Simulation summary

[RPBE on r²SCAN geometries] rhodium silicide [No. 62], Ru dissolved, Δμ_i ≤ 0 and vacancy E_f ≥ 0 as the only bounds on the rich limits, no limits from other compounds (remark: the same calculation in r2SCAN missed its lab check): activation energy for Rh-vacancy-mediated diffusion at equilibrium under Rh-rich conditions, referenced to the most stable site = 5.26 eV, activation energy for Rh-vacancy-mediated diffusion at equilibrium under Si-rich conditions, referenced to the most stable site = 3.68 eV